| crystal | space group | case | functional | remark | substitution energy [eV] |
|---|---|---|---|---|---|
| rhombohedral Ba2BiTaO6 | - | Re(Ta), site fraction 1/4 | DFT (LDA) | doubtful: it includes the strain energy of another functional's geometry | 5.83 |
| CrN | #87 | Fe(Cr), site fraction 1/12 | DFT-PBEsol | - | 0.77 |
| Y7Rh3 | #186 | Zr(Y) (site 1 of 3), site fraction 1/28 | DFT-r2SCAN | - | 0.32 |
| chalcopyrite AgGaS2 | - | P(Ag), site fraction 1/10 | SevenNet-l3i5 (machine-learned potential) | - | 2.10 |
| ZrNb3CN3 | #156 | P(N) (site 1 of 3), site fraction 1/12 | MACE-MPA-0 (machine-learned potential) | - | 2.05 |
| HfFe6Ge4Si2 | #191 | Zn(Fe), site fraction 1/18 | DFT-PBEsol | doubtful | 1.10 |
| Sr4FeSbO8 | #65 | N(O) (next to 1 Fe), site fraction 1/16 | DFT-r2SCAN | not the ground state | 4.43 |
| HfZrCTe | #186 | P(Te), site fraction 1/8 | BEEF-vdW | doubtful: it includes the strain energy of another functional's geometry | -0.66 |
| Y3Sc2InN6 | #8 | P(N) (next to 2 In, 3 Sc and 1 Y), site fraction 1/12 | DFT-HSE06 | - | 1.89 |
| Cu6Zn3Sn3S8Se4 | Cm | Cd substituting for Zn (site 1 of 3), 1 in 6 | DFT-PBEsol | - | 0.38 |
| Ti2TaCo3 | #123 | Mg(Ti), site fraction 1/8 | MS-PBEl | doubtful: it includes the strain energy of another functional's geometry | -0.52 |
| SnSiC2 | #160 | Bi(Sn), site fraction 1/7 | DFT-r2SCAN | - | 2.15 |
| stishovite (SiO2) | - | As(Si), site fraction 1/8 | r2SCAN+D3(BJ)-ATM | - | 7.50 |
| Pt2B | #194 | Zr(Pt), site fraction 1/16 | DFT-r2SCAN | - | -1.99 |
| Rb2Cu2TiS4 | P42/mcm | Hg substituting for Cu, 1 in 8 | DFT-PBEsol | - | 1.85 |
| GaAlNP | #115 | Sn(Al), site fraction 1/8 | TM | doubtful: it includes the strain energy of another functional's geometry | 1.82 |